reaction RuF* → Ru* + F* on Ru/Si-terminated CsCl-type RuSi(110) precovered with 14.4 Ru per nm², supercell area of 0.97 nm²
functional: rev-vdW-DF2
remark: the surface itself rearranges; the program warned about an electronic state
r(Ru···F) of the scissile bond in the transition structure: 2.60 Å
abs(ν_imag) at the TS, rigid slab: 127 1/cm
total net Bader charge of the adsorbed species in the TS geometry: -0.56 e
zero-point energy contribution to the forward activation barrier: -0.02 eV